First-principles data

Within GGA-PBEsol, GaBNP (P3m1) is found to have a cell volume per atom of 11.7 Å³ per atom. Measurements on BeS (F-43m) find a band gap of 5.5 eV. Within GW (G0W0@LDA), zinc blende beryllium sulphide is found to have a calculated E_gap of 4.62 eV.